First-principles data

* non-crystalline In-Ga oxide of metal composition In:Ga = 1:1, O atom (bonded to 3 In and 1 Ga; 3.34 Å from the defect) at interstitial H (charge +1; as a hydroxyl; nearest metals In at 2.7 Å, In at 2.7 Å, In at 2.9 Å, Ga at 2.9 Å and In at 3.0 Å): r2SCAN meta-GGA (remark: not checked against measurements; a learned potential made the glass; without the cell's charged background, about 0.2 eV higher per unit of positive charge; with the core hole its sign may differ) initial-state oxygen 1s core-electron binding energy minus its mean value in the film without defects 0.68 eV, initial-state oxygen 1s core-electron binding energy minus that of the same atom without the defect 0.04 eV
* amorphous InGaZnO4 with a low mass density of 4.75 g cm⁻³, O atom (bonded to 2 Ga; to 2 Ga and 1 Zn without the defect; 2.90 Å from the defect) at interstitial H (charge +1; as a hydroxyl; nearest metals Zn at 2.4 Å, Ga at 2.5 Å, Zn at 2.7 Å, Zn at 3.3 Å and Zn at 3.3 Å): r2SCAN meta-GGA (remark: not checked against measurements; a learned potential made the glass; includes a lasting rearrangement of the glass; without the cell's charged background, about 0.2 eV higher per unit of positive charge; with the core hole its sign may differ) initial-state oxygen 1s core-electron binding energy minus its mean value in the film without defects -0.28 eV, initial-state oxygen 1s core-electron binding energy minus that of the same atom without the defect -0.70 eV